* Sn4SeS3C4N4F4 [Pm]: B3LYP (remark: doubtful: it includes the strain energy of another functional's geometry) energy of mixing ΔE_mix (reference states: SnSCNF and SnSeCNF, both in space group Pnma) 0.039 meV per atom